Computed values

monoclinic AlCoB (C2/m) | DFT-r2SCAN | magnetic moment: 0.05 μB/atom
monoclinic V6Ti6N11 (C2/m) | DFT-r2SCAN (remark: the magnetic order is undecided) | magnetic moment: 0.08 μB/atom
LaBiOS2 (P4/nmm) | vdW-DF3-opt2 | magnetic moment: 0.00 μB/atom
monoclinic PdCu2O3 (C2/c) | r2SCAN+U | magnetic moment: 0.00 μB/atom
chair graphane (CH) | DFT-r2SCAN | magnetic moment: 0.00 μB/atom
orthorhombic MoSrC (Cmm2) | DFT-r2SCAN (remark: the magnetic order is undecided) | magnetic moment: 0.00 μB/atom
orthorhombic RhOSe (Iba2) | r2SCAN+rVV10 | magnetic moment: 0.00 μB/atom
orthorhombic MnNa2O4 (Cmcm) | r2SCAN+U (remark: the magnetic order is undecided) | magnetic moment: 0.14 μB/atom
CaLa3Mg5 (R-3) | DFT-r2SCAN | magnetic moment: 0.00 μB/atom
monoclinic Al2CoSi (C2/m) | DFT-r2SCAN | magnetic moment: 0.00 μB/atom
monoclinic V2PtTe3 (C2/m) | r2SCAN+rVV10 | magnetic moment: 0.00 μB/atom
triclinic Ni2BaCl6 (P-1) | r2SCAN+U (remark: the magnetic order is undecided) | magnetic moment: 0.44 μB/atom
orthorhombic IrBa2O3N (Immm) | DFT-r2SCAN | magnetic moment: 0.00 μB/atom
tetragonal NbSe (P4/nmm) | r2SCAN+rVV10 | magnetic moment: 0.00 μB/atom
monoclinic SnGaZnSb3 (Cm) | r2SCAN+rVV10 | magnetic moment: 0.00 μB/atom
triclinic Bi2Rh (P-1) | r2SCAN+rVV10 | magnetic moment: 0.00 μB/atom
cubic TiPd6BaS8 (Pm-3) | DFT-r2SCAN (remark: the magnetic order is undecided) | magnetic moment: 0.00 μB/atom
orthorhombic Cu7O8AsF4 (Fdd2) | DFT-r2SCAN (remark: the magnetic order is undecided) | magnetic moment: 0.00 μB/atom
orthorhombic SnK2O3 (Pnma) | DFT-HSE06 | magnetic moment: 0.00 μB/atom
MgSiO3 post-perovskite | DFT-r2SCAN | magnetic moment: 0.00 μB/atom
monoclinic HfLaSbO6 (P2/c) | r2SCAN+rVV10 | magnetic moment: 0.00 μB/atom
tetragonal Sc2MgO4 (P4122) | r2SCAN+U | magnetic moment: 0.00 μB/atom
In2SiO5 (Immm) | DFT-r2SCAN | magnetic moment: 0.00 μB/atom
trigonal Ti4ScLuLi8Te13 (P3m1) | DFT-r2SCAN (remark: the magnetic order is undecided) | magnetic moment: 0.15 μB/atom
monoclinic MnCuOSe (P21/m) | r2SCAN+rVV10 (remark: the magnetic order is undecided) | magnetic moment: 0.53 μB/atom
hexagonal RhCoFeSbAs4 (P63mc) | r2SCAN+rVV10 | magnetic moment: 0.00 μB/atom
rhombohedral BeCN2 (R-3m) | DFT-r2SCAN | magnetic moment: 0.00 μB/atom
Ba4Ru3O12 (R-3m) | DFT-r2SCAN (remark: the magnetic order is undecided) | magnetic moment: 0.11 μB/atom
orthorhombic Ti3C (Pbcn) | DFT-r2SCAN | magnetic moment: 0.00 μB/atom
orthorhombic MoFe12Bi11CsO38 (Imm2) | r2SCAN+rVV10 | magnetic moment: 0.00 μB/atom
tetragonal AuFeTe2 (I-42d) | r2SCAN+rVV10 (remark: the magnetic order is undecided) | magnetic moment: 0.00 μB/atom
tetragonal FeTlTe2 (I-4m2) | r2SCAN+rVV10 | magnetic moment: 0.00 μB/atom